Calculated properties

* cleavage of the Si–N bond by aqueous H2F3⁻ in the Si(CH3)2(NH2)-NHSiH3 cluster model of SiCN, 1 M etchant, 3 more waters treated explicitly, associative channel: PBE0-D3(BJ)/SMD//B3LYP-D4 (remark: this method missed its lab check) relative Gibbs energy of intermediate 3 (adduct, 25 °C, separated reactants = 0) 0.5 kJ/mol, product-complex free energy at 25 °C, referenced to the free reactants -48.5 kJ/mol